Simulation summary

Within r²SCAN+rVV10, a surface Rh atom (bonded to 9 Rh, and to P and Cl of the adsorbate; 0.2 Å above the adsorbate-free surface's top heavy atom) beside reacted PCl3 (split into P (on Rh) and 3 × Cl (on Rh)) on pristine Rh(111) (coverage = 1.01/nm2) (remark: other products may be lower) is found to have a shortest bond length Rh-Rh of 2.71 Å, a longest bond length Rh-Rh of 2.79 Å, a bond length Rh-P (to the adsorbate) of 2.29 Å and a bond length Rh-Cl (to the adsorbate) of 2.48 Å.